PBEsol run on tin carbide (11-20) [P3m1], 3.5 Å film finished: IP = 4.08 eV
vdW-DF-cx run on YLuCl6 [C2], 2D form, 2 layers finished: IP = 8.04 eV
PBE+D3(BJ) run on bismuth telluroiodide, Si-for-Bi substitution (Si_Bi) in a sheet, under +0.75% of biaxial strain in its plane, 25% Si (remark: doubtful) finished: IP = 5.17 eV
PBE run on indium oxide (100) [C2/m], 6.4 Å film finished: IP = 6.49 eV; vs expt.: In2O3 (Ia-3): ionisation energy 8.15 eV
rSCAN run on ordered CrSiTe0.5S2.5, 2D form (remark: not the ground state; doubtful) finished: IP = 5.76 eV
WC run on hexagonal zinc selenide (10-10), 13.8 Å film finished: IP = 5.68 eV; vs expt.: ZnSe (phase not stated): ionisation energy 6.82 eV (photothreshold)
PBEsol+D3(BJ) run on half-Heusler LiCdAs (110) [F-43m], 11.2 Å film finished: IP = 4.25 eV
PBE run on Al4InGaSe6, 2D form (remark: doubtful) finished: IP = 5.91 eV
PBE+D3(BJ) run on ordered CuCl0.5I0.5 (010) [Pmc2_1], 14.0 Å film finished: IP = 4.56 eV
HSE06@PBE run on In2AlP2As (100) [Imm2], 8.3 Å film finished: IP = 5.75 eV
PBE run on ordered Hf0.5Zr0.5O2 (001) [P2_1], 5.2 Å film finished: IP = 4.39 eV
LDA run on ordered Sn0.5Ge0.5 (11-20) [P3m1], 6.5 Å film, hydrogen-capped finished: IP = 4.77 eV
HSE06+D3(BJ) run on rhombohedral aluminum carbide (11-20), 6.7 Å film finished: IP = 5.24 eV
HSE06@PBE run on ordered AlP0.5As0.5 (110) [Pmn2_1], 10.2 Å film finished: IP = 5.93 eV
r2SCAN run on lithium niobite (LiNbO2), (11-20) slab, 5.7 Å film finished: IP = 2.78 eV
LDA run on ordered InTe0.5Se0.5 [P6_3mc], 2D form, 3 layers (remark: doubtful) finished: IP = 5.12 eV